Computed values

| Formula | Space group | Case | Method | Result | lab value |
|---|---|---|---|---|---|
| orthorhombic Li$_3$TaSe$_2$Te$_2$ | Cmm2 | - | r²SCAN | lowest optical phonon at the zone centre (negative if imaginary) 40.79 cm⁻¹; mean electronic relative permittivity 3.643; long-wavelength refractive index (mean over directions) 1.909 | - |
| tetragonal ScTiZr$_6$Cu$_4$ | I4mm | (001) plane strained biaxially by +2.4% | r²SCAN | lowest optical phonon at the zone centre (negative if imaginary) 64.87 cm⁻¹ | - |
| cubic ScZrRuPt | F$\bar{4}$3m | (001) plane strained biaxially by +1% | PET-OMat-S (machine-learned potential) | lowest optical phonon at the zone centre (negative if imaginary) 98.69 cm⁻¹ | - |
| hexagonal ZrNbC | P$\bar{6}$2m | - | GGA-PBEsol | lowest optical phonon at the zone centre (negative if imaginary) -197.6 cm⁻¹ | - |
| rhombohedral ordered HgS$_{0.6}$Te$_{0.4}$ | R3m | - | PET-OMAD-S (machine-learned potential) | lowest optical phonon at the zone centre (negative if imaginary) 14.80 cm⁻¹ | - |
| hexagonal Hf$_5$TiS$_6$ | P$\bar{6}$2m | +2% equibiaxial strain in (0001), other strain components zero | HSE | lowest optical phonon at the zone centre (negative if imaginary) 123.5 cm⁻¹ | - |
| SSeTe4Zn6 | I222 | - | GGA-PBEsol | lowest optical phonon at the zone centre (negative if imaginary) 43.67 cm⁻¹ | - |
| Cu10InSn | C2/m | -2.4% biaxial strain in the (010) plane | r²SCAN | lowest optical phonon at the zone centre (negative if imaginary) 34.13 cm⁻¹ | - |
| Ba3HfZrTiO9 | P3m1 | +2% biaxial strain in the (0001) plane, other dimensions held | GGA-PBEsol | lowest optical phonon at the zone centre (negative if imaginary) 54.82 cm⁻¹ | - |
| CaO2 | C2/c | +3% uniaxial strain along [010], other dimensions held | r2SCAN+D4 | lowest optical phonon at the zone centre (negative if imaginary) 166.7 cm⁻¹; mean electronic relative permittivity 3.182; long-wavelength refractive index (mean over directions) 1.784 | unstrained CaO2 (tetragonal, I4/mmm): refractive index = 1.895 (at 589 nm) |
| CuO | P42/mmc | -2.4% uniaxial strain along [100], other dimensions held | GGA-PBEsol | lowest optical phonon at the zone centre (negative if imaginary) 167.4 cm⁻¹ | - |
| orthorhombic BaAg$_2$ZnSn | Imm2 | - | PET-OMat-S (machine-learned potential) | lowest optical phonon at the zone centre (negative if imaginary) 53.20 cm⁻¹ | - |
| monoclinic CsRb$_5$Au$_2$Br$_4$ | C2/m | (001) plane strained biaxially by -0.5% | GGA-PBEsol | lowest optical phonon at the zone centre (negative if imaginary) 31.80 cm⁻¹; mean electronic relative permittivity 2.997; long-wavelength refractive index (mean over directions) 1.731 | - |
| KPO3 | R3m | - | SevenNet-0 (machine-learned potential) | lowest optical phonon at the zone centre (negative if imaginary) -58.23 cm⁻¹ | - |
| trigonal Mg$_2$CdZnTe$_4$ | P3m1 | - | GGA-PBEsol | lowest optical phonon at the zone centre (negative if imaginary) 23.44 cm⁻¹ | - |
| tetragonal Sr$_2$K$_2$NiO$_2$S$_2$ | I4/mmm | - | GGA-PBEsol | lowest optical phonon at the zone centre (negative if imaginary) 69.67 cm⁻¹ | - |